With hybrid DFT (HSE06), we obtain for interstitial carbon close to the interface of nitridated SiO$_{2}$ on the polar faces of 4H-SiC (1.2 Å into the amorphous SiO2 from interface 1, the Si face, (0001), of 4H-SiC against nitrided SiO2, bonded to 1 C + 1 H at charge +2, bonded to 1 C + 1 H + 2 Si at charge -2) (remark: one site in one model; the defect moves or rebonds away from this site; this method missed its lab check) an effective correlation energy U_eff at charge state 0 of 2.28 eV and an effective correlation energy U_eff at charge state -1 of -0.07 eV. With r²SCAN+rVV10, we obtain for monoclinic (P21/c) HfO$_{2}$ with Y on 3.12% of cation sites and H on 1.56% of anion sites (cell and ions relaxed to zero stress, single Hf$_{31}$YO$_{63}$H SQS cell) a mean Born dynamical charge of Y of 3.84 e, a mean Born dynamical charge of Hf of 5.12 e, a mean Born dynamical charge of O of -2.57 e and a mean Born dynamical charge of H of -0.89 e. Calculations on substitutional N on the O site (N$_{O}$) in polar orthorhombic HfO$_{2}$ in Pca2$_{1}$ (O site surrounded by 4 Hf atoms averaging 2.18 Å away, m$_{tot}$(q = 0) = 1 μB, m$_{tot}$(q = -1) = 0 μB, q = 0 not in its ground-state configuration) with DD-r²SCAN yield a (0/−1) level relative to the valence band maximum of 2.07 eV and a (0/−1) level's depth below the conduction band minimum of 4.81 eV. With rev-vdW-DF2//r²SCAN+rVV10, we obtain for PH$_{3}$ adsorbed on Ge(100)-(2×1) with one SH and one H per dimer, all SH on the same side of the row (molecular adsorption, coverage 0.78 nm⁻²) (remark: not checked against measurements) a binding energy to the surface (negative if bound) of -0.21 eV. Calculations on Sc on Si's site in β-Si3N4 in P63/m (charge 0, spin 1/2, about Cs symmetry, nucleus: Si with 4 N at 1.71 to 1.74 Å, 1.74 Å from the atom with the most spin, the lower in isotropic coupling's size of 2 such) with DD-PBE0 on HSE06 geometries yield an atomic spin population (Voronoi partitioning) of 0.004 electrons. Calculations on a Ga atom (bonded to 5 O; to 4 O without the defect; 3.93 Å from the defect) at an O vacancy holding one H (charge -1; as H on metal; the missing O was bonded to 1 In and 2 Ga; nearest metals Ga at 2.0 Å, Ga at 2.2 Å, In at 2.3 Å, In at 2.8 Å and In at 3.5 Å) in amorphous In-Ga-O with In:Ga = 1:1 with LAK on r²SCAN geometries (remark: such values missed their lab check; a learned potential made the glass; metals trap two of the electrons, and in HSE06 such forms are almost never as stable as charge +1; includes a lasting rearrangement of the glass) yield a ⁷¹Ga NMR quadrupolar coupling parameter C_Q of -21.5 MHz. Calculations on the reaction Sc-O + HF → Sc-F + H-O of one molecule with one Sc-O bond in amorphous Sc2O3 (at one 2.18 Å bond picked for a low transition state, with the attacked Sc bonded to 7 O, and the leaving O to 4 Sc at angles of 98°, 104° and 143° to the bond, in the product) with r²SCAN+rVV10 (remark: a learned potential made the glass; other bonds change too; the molecule falls apart with no barrier; the attacked bond doesn't fully break) yield a distance of the departing oxygen atom from the attacked scandium atom of 2.48 Å, a d(Sc–F) between the attacked atom and the F from the molecule of 2.26 Å, a distance between the attacking molecule's fluorine and the transferring hydrogen of 2.30 Å and a distance d(O–H) between the leaving and transferred atoms of 1.03 Å. Calculations on a Ga atom (bonded to 5 O; to 6 O without the defect; 2.77 Å from the defect) at an O vacancy holding two H (charge +2; as one H on metal and a hydroxyl; the missing O was bonded to 3 Ga; nearest metals Ga at 1.9 Å, Ga at 1.9 Å, Ga at 3.1 Å, Ga at 3.8 Å and Ga at 3.9 Å) in amorphous In-Ga-O with In:Ga = 1:5 with LAK on r²SCAN geometries (remark: such values missed their lab check; a learned potential made the glass) yield a ⁷¹Ga NMR quadrupolar coupling parameter C_Q of -15.8 MHz. With DFT (r2SCAN), we obtain for F on O's site next to Sn on Si's site in α-quartz SiO2 in P3221 (net spin 0 μB at charge +1 and 1 μB at charge 0, in a metastable form at charge +1) (remark: it has rearranged away from the named sites; such values missed their lab check) a reorganization energy in charge state +1, from the optimized geometry of charge state 0 of 1.73 eV, a Huang–Rhys factor in charge state +1, starting from the geometry of charge state 0 of 83, an effective vibrational quantum ħΩ at charge +1 along the generalized coordinate Q between charge states +1 and 0 of 17 meV, a reorganization energy in charge state 0, from the optimized geometry of charge state +1 of 1.93 eV, a Huang–Rhys factor in charge state 0, starting from the geometry of charge state +1 of 94 and an effective vibrational quantum ħΩ at charge 0 along the generalized coordinate Q between charge states +1 and 0 of 17 meV. With HSE06 on r²SCAN geometries, we obtain for an In atom (bonded to 6 O; 3.78 Å from the defect) at an O vacancy (charge +2; the missing O was bonded to 2 In and 1 Ga; nearest metals Ga at 2.1 Å, In at 2.2 Å, In at 2.3 Å, In at 3.2 Å and Zn at 3.3 Å) in amorphous In-Ga-Zn oxide (In:Ga:Zn = 3:1:1) (remark: such values missed their lab check, which had only other elements; a learned potential made the glass; includes a lasting rearrangement of the glass; the sign means little, as η is near 1) an indium-115 quadrupolar coupling C_Q of 107 MHz. Calculations on substitutional Cu on the Si site (Cu$_{Si}$) in 4H-SiC in P6$_{3}$mc (polytype 4H, site Si_h, q = -2, unpaired electrons: 1, carrier scattering excluded, direction-averaged) with HSE06 (partly with r²SCAN force constants) + T-matrix and Boltzmann transport (remark: the same calculation in r2SCAN missed its lab check on dopants that give free carriers; the defect's scattering is probably a little low; leaves out scattering by the defect's spin or reorientation; rough, as its electronic state depends on the k-points) yield a lattice thermal conductivity (LTC) with 1 × 10^17 defects/cm^3 at T = 300 K of 467 W m⁻¹ K⁻¹, a phonon thermal conductivity at 300 K and a defect density of 1 × 10¹⁸ cm⁻³ of 435 W m⁻¹ K⁻¹, a lattice thermal conductivity (LTC) with 1 × 10^19 defects/cm^3 at T = 300 K of 322 W m⁻¹ K⁻¹ and a phononic thermal conductivity at 300 K with 1 × 10²⁰ defects per cubic centimeter of 161 W m⁻¹ K⁻¹. Calculations on the protonolysis reaction PtF6 + (CH3)2NNH2 → Pt(CH3N(CH3)NH)F5 + HF in the gas phase with PW6B95-D3(BJ)//ωB97X-D3(BJ) (remark: the same calculation in ωB97M-V missed its lab check on transition metals' reaction enthalpies; strong spin-orbit coupling is left out) yield an enthalpy of reaction at 298 K of -434.7 kJ mol⁻¹. With hybrid DFT (HSE06), we obtain for the complex formed by substitutional Si on the Al site and an As-site vacancy (Si$_{Al}$–V$_{As}$) in cubic AlAs (lowest-energy configuration for each charge state) (remark: the pair may not be bound; not checked against measurements) a ΔV$_{rel}$ (q = +2, E$_{F}$ = E$_{V}$) of 0.0 Å³, a relaxation volume in charge state +2 with the Fermi level at the conduction band minimum of -6.8 Å³, a formation energy shift per percent of tensile biaxial (001) strain, q = +2, at E$_{F}$ = E$_{V}$ of 0 meV/%, a rate of change of the formation energy with uniaxial-stress tensile strain along [110], q = +2, Fermi energy at the valence band edge, lowest value over orientations of -2 meV/% and a maximum strain derivative of the defect formation energy over orientations, uniaxial tension along [110], charge state +2, Fermi level at the VBM of 2 meV/%. With transition-state theory on RPBE//r²SCAN+rVV10, we obtain for the ligand transfer F* + Al(C2H5)3 → C2H5* + AlF(C2H5)2, which hands C2H5 to a top Ga atom (originally bonded to 5 F) on fivefold site of GaF$_{3}$(01-12) (surface area of 2.01 nm² per cell) (remark: r2SCAN+rVV10 missed its lab check on barriers; a lower path may exist) a log10(k/s⁻¹) from the adsorbed state at 150 °C of 0.9, a log10(k/s⁻¹) from the adsorbed state at 250 °C of 3.2 and a log10(k/s⁻¹) from the adsorbed state at 350 °C of 4.7. With rev-vdW-DF2, we obtain for IrF6 adsorbed on Si-terminated IrSi(011) (axes b < a < c) precovered with 3.8 N(CH3)2 per nm² (in-plane cell area 1.57 nm²) (remark: the layer rearranges into a higher form than its reference, and a lower one may exist) a closest F(ads)–Si(surf) contact of 1.71 Å and a d$_{max}$(Ir-F) within the adsorbate of 2.18 Å. With r²SCAN+rVV10 on rescaled r²SCAN geometries, we obtain for a neutral N-site vacancy (V$_{N}$) in Ta$_{5}$N$_{6}$ in P6$_{3}$/mcm (μ_N taken from the elemental phase) (remark: not checked against measurements; the real crystal is probably full of vacancies, unlike this ideal one) an energy of formation of 2.7 eV. With hybrid DFT (HSE06), we obtain for Sn on Ga's site near the interface of amorphous SiO$_{2}$ on amorphous InGaZnO$_{4}$ (model 2) (interface 1, depth 3.9 Å into a-InGaZnO$_{4}$, 4 oxygen neighbors) (remark: one site in one model) an integrated spin density in charge state +1 of 0.00 μ_B, a Sn–O bond length, the shortest bond of the Sn atom, in charge state +1 of 1.990 Å and an intrinsic atomic orbital (IAO) partial charge of Sn in charge state +1 of 1.75 e. Calculations on substitutional Ba on the Zn site (Ba$_{Zn}$) in zincblende ZnSe (atoms exchanged with reservoirs of the pure elements) with hybrid DFT (HSE06) (remark: not checked against measurements) yield a defect formation energy E^f for a mid-gap Fermi level of -0.41 eV, a q minimizing the formation energy E$_{f}$(q) at E$_{F}$ = E$_{g}$/2 above the VBM of 0.00 e, a formation energy E$_{f}$ of the defect with charge +2 for a Fermi level at the top of the valence band of -0.75 eV, a formation energy E$_{f}$ of the defect with charge +1 for a Fermi level at the top of the valence band of -0.59 eV and a formation energy E$_{f}$ of the defect with charge 0 for a Fermi level at the top of the valence band of -0.41 eV. Calculations on AlAs (F-43m) with Zn on 6.25% of the Al sites (1.4×10²¹ cm⁻³) (periodic array of neutral dopants, at the undoped r2SCAN lattice, no spin-orbit coupling) with DFT (r2SCAN) (remark: the same calculation in HSE06 missed its lab check) yield a hole optical mass from rigid-band filling of the pure host to the same carrier concentration of 0.578 m_0 and a bare plasma frequency ω$_{p}$ of the pristine host under rigid-band p-type doping to the same carrier density of 1.80 eV. Calculations on a surface Pd atom (bonded to H and 9 Pd; level with the adsorbate-free surface's top heavy atom; one of 8 alike) beside reacted Si2H6 (split into 2 × SiH (on Pd) and 4 × H (on Pd)) on adsorbate-free Pd (111) facet (adsorbate coverage of 0.95 per nm²) with r²SCAN+rVV10 (remark: other products may be lower) yield an internuclear distance of the palladium-hydrogen bond of 1.76 Å, a shortest Pd-Pd bond distance of 2.70 Å and a maximum Pd–Pd bond length of 2.78 Å. With PBEsol (partly with r²SCAN force constants) + T-matrix, we obtain for Se at a substitutional site (Se$_{C}$) in diamond (C) (q = +2) (remark: not checked against measurements; from a small supercell, whose images affect the defect strongly) a lowest resonance frequency of phonon scattering from scattering phase shifts, sharp and broad resonances alike of 8.7 THz. Calculations on the gas-phase ligand exchange Mo((CH3)3CN)2(N(CH3)2)2 + SiH(CH3)3 → MoH((CH3)3CN)2(N(CH3)2) + Si(CH3)3(N(CH3)2) with r²SCAN-D4//ωB97X-D3(BJ) (remark: not checked against measurements) yield an enthalpy barrier at 298 K with respect to the free reactants on the singlet potential energy surface of 61.3 kJ mol⁻¹. Calculations on boron impurity on silicon site at an intrinsic (vacancy-type) Frank partial dislocation in Si in Fd-3m (Burgers vector 1/3⟨111⟩, line along ⟨110⟩, fault plane (111), core structure: 5/7 ring, with every atom fourfold, one defect per 15.4 Å of line) with DFT (r2SCAN) yield a shortest interatomic distance to B at the core in charge state -1 of 1.99 Å, a Löwdin charge on B at the dislocation core in charge state -1 of -0.85 e, a distance r from the core center, most stable site, charge state -1 of 4.5 Å and an excess Voronoi volume, in the undecorated dislocation core, of the lowest-energy site for defect charge -1 of -9.1 %. Calculations on an O atom (bonded to 2 Ga and 1 Zn; 3.29 Å from the defect) at interstitial H (charge -1; as a hydroxyl; nearest metals Ga at 2.5 Å, Ga at 2.8 Å, Ga at 2.8 Å, Ga at 2.8 Å and Zn at 3.2 Å) in amorphous Ga-Zn-O with Ga:Zn = 5:1 with HSE06 on r²SCAN geometries (remark: such values missed their lab check; a learned potential made the glass; metals trap two of the electrons) yield an oxygen-17 quadrupolar coupling C_Q of 5.99 MHz. Calculations on the reaction AlClF2* → AlClF* + F* on Al/Ru-terminated RuAl(110) with optB88-vdW//rev-vdW-DF2 (remark: this method puts whole depositions too far uphill) yield a reaction energy with each species adsorbed separately of 0.58 eV. Calculations on Si dopant on the Hf site at the 180° (010) domain wall in orthorhombic Pca2_1 HfO$_{2}$ (with the tetragonal pattern reversed and the polar layers in register, which is locally Pbca, at -2% biaxial strain across the polar axis, charge 0, defect at (0, 0, 0) of the non-polar parent's cell, one defect per 52 Å² of wall, wall moving with oxygen crossing the cation plane) with r²SCAN+rVV10 (remark: not checked against measurements) yield a domain-wall propagation barrier in the absence of the defect, at equal wall area of 0.739 eV. Calculations on substitutional Mo on the Cd site (Mo$_{Cd}$) in zincblende CdTe (total spin moment of 3 μB in the +1 charge state and 4 μB in the 0 charge state) with DFT (r2SCAN) (remark: such values missed their lab check) yield a reorganization energy in charge state +1, from the optimized geometry of charge state 0 of 0.28 eV, a Huang–Rhys factor in charge state +1, starting from the geometry of charge state 0 of 35, an effective vibrational quantum ħΩ at charge +1 along the generalized coordinate Q between charge states +1 and 0 of 7 meV, a reorganization energy in charge state 0, from the optimized geometry of charge state +1 of 0.26 eV, a Huang–Rhys factor in charge state 0, starting from the geometry of charge state +1 of 32 and an effective vibrational quantum ħΩ at charge 0 along the generalized coordinate Q between charge states +1 and 0 of 7 meV. Calculations on an O atom (bonded to 3 In; 3.01 Å from the defect) at interstitial H (charge +1; as a hydroxyl; nearest metals Zn at 2.5 Å, In at 2.7 Å, Zn at 2.7 Å, In at 2.8 Å and Ga at 3.1 Å) in amorphous In-Ga-Zn oxide (In:Ga:Zn = 2:3:1) with LAK on r²SCAN geometries (remark: such values missed their lab check; a learned potential made the glass; includes a lasting rearrangement of the glass) yield an oxygen-17 quadrupolar coupling C_Q of 4.66 MHz. Calculations on the bottom Mo(110) / wurtzite Al$_{0.67}$Sc$_{0.33}$N (0001) / top Al(111) capacitor at short circuit (8 cation planes thick, ordered alloy with zigzag chains of the rarer cation, bcc Mo and fcc Al strained to fit the film, abrupt single-domain model, polarized toward the top interface) with PBEsol on r²SCAN+rVV10 geometries (remark: not checked against measurements) yield an internal electric field along the film normal (positive along the polarization) of 0.2 MV/cm. With r²SCAN+rVV10 on r²SCAN geometries, we obtain for cleavage through a sheet of Al on Cu sites in the (100) plane of Cu in Fm-3m (3.92 Al per nm² or 1 per 4 primitive cells of the plane, neutral cell, cut between atomic planes 1.79 Å apart) (remark: the same calculation in r2SCAN missed its lab check) a change in relaxed cleavage energy per aluminum atom (energy of segregation from the crystal to the cleaved surface, negative means embrittlement) of -0.17 eV and a relative change in relaxed W$_{sep}$ vs. the pure crystal of -2.6 %. Calculations on the step SiHCl$_{3}$* → SiCl$_{3}$* + H* on EtCp-precovered CoSi(100) (Co/Si termination, 1.9 EtCp nm⁻²) (in-plane cell area 1.56 nm²) with rev-vdW-DF2 (remark: this method missed its lab check on clean surfaces' barriers; it binds differently on the clean surface; the clean surface's cell may differ in width; the clean surface's value is doubtful) yield a TS energy shift, covered minus clean surface, gas-referenced of 1.03 eV. Calculations on the reaction Zr(SCH3)3* + F* + CH3SH(g) → Zr(SCH3)4* + HF(g) at a top Zr atom (originally bonded to 6 F; already out on the surface, 6.4 Å from its lattice site) on fluorinated (-111) surface of monoclinic ZrO$_{2}$ with 18.0 F atoms per nm² (rebuilt surface geometry, in-plane cell area 1.33 nm²) with r²SCAN+rVV10 (remark: not checked against measurements; a state may be metastable; includes a rearrangement of the surface; the surface has many rebuilt forms, and lower ones may exist; the surface is metastable, as it has a lower form) yield an energy of reaction for ligand uptake of 0.76 eV.